Simulation summary

At the r2SCAN level, rhombohedral CsHf5N6 (space group R-3m) shows an incompressibility of 188 GPa.

At the r2SCAN+rVV10 level, cubic ordered Ba0.25Sr0.75O (space group Pm-3m) shows a heat of formation of -2.9 eV per atom.

At the r2SCAN level, MnIn2 (space group P4/mmm) shows a max. atomic moment of 3.72 μ_B, a net magnetization of 0.00 T, a magnitude of the spin polarisation of the Fermi-level density of states of 0.00 % and an energy gain of the FM state over the most stable alternative spin configuration of -68.3 meV per magnetic atom.

According to r2SCAN, tetragonal NbPdTa10 (space group P4/mmm) has a magnetization M of 0.0 Bohr magnetons per atom.

At the r2SCAN level, Sr5(AsO4)3F (space group P63/m) shows an incompressibility of 76 GPa.

At the r2SCAN level, orthorhombic C4RuSc3 (space group Immm) shows an incompressibility of 193 GPa.

According to r2SCAN, the tetragonal CoFe4(103) surface (space group I4/mmm) has a specific surface energy of 2.7 J m⁻².

According to PBEsol, rock-salt CTa (space group Fm-3m) has a shear modulus G of 232 GPa and an elastic modulus of 570 GPa. Measurements on it find a shear modulus of 220 GPa (B1, 300 K) and a Young's modulus of 560 GPa.

According to r2SCAN+rVV10, trigonal AsGeInO6 (space group P321) has a shear modulus G of 107 GPa and an elastic modulus of 276 GPa.

According to r2SCANh, triclinic Ag23As7BInS32 (space group P1) has a mean atomic volume of 22 Å³/atom.

At the r2SCAN level, the monoclinic Co2PSi(011) surface (space group P21/c) (without spin polarization) shows a work function of 5.0 eV.

According to r2SCAN+rVV10, tetragonal Ag2GaMnSe4 (space group I-4) has an incompressibility of 58 GPa.

According to r2SCAN+rVV10, orthorhombic BaLa2PdPt2 (space group Pnma) has a heat of formation of -1.0 eV per atom.

According to optB86b-vdW, triclinic ClF5Sn2 (space group P1) has a ρ of 4.40 g cm⁻³ and an energy above the convex hull of competing phases of 13 meV atom⁻¹.

According to r2SCAN, tetragonal CuRh3 (space group P4/nmm) has a magnetization M of 0.0 Bohr magnetons per atom.

At the vdW-DF-cx level, ErCl2 (space group P63/mmc) (remark: 4f moments left out) shows a magnetization M of 0.0 Bohr magnetons per atom.